Computed values

Q: What does GLLB-SC give for monoclinic Al2Sr3As4 in C2/c, monoclinic?
A: The theoretical excess of the least direct gap over the band gap in GLLB-SC is 0.00 eV.

Task: estimate the GLLB-SC result for triclinic InZn3CuS5 in P1, triclinic.
Answer: theoretical excess of the least direct gap over the band gap in GLLB-SC 0.00 eV

Q: What does GLLB-SC give for orthorhombic AuKO2 in Pmmm, orthorhombic?
A: The theoretical excess of the least direct gap over the band gap in GLLB-SC is 0.34 eV.

Task: estimate the GLLB-SC result for LiTaO2 in P63/mmc.
Answer: theoretical excess of the least direct gap over the band gap in GLLB-SC 0.00 eV